| Formula | Symmetry | System | Functional | Closest tin–arsenic distance, charge state 0 [Å] | Δr(Sn) from the lattice site, q = 0 [Å] | Closest tin–arsenic distance, charge state -1 [Å] | Δr(Sn) from the lattice site, q = -1 [Å] |
|---|---|---|---|---|---|---|---|
| ordered In0.25Al0.75As | #215 | tin on the aluminum site (SnAl), chemically ordered alloy | DD-RSH-CAM | 2.68 | 0.05 | 2.63 | 1.29 |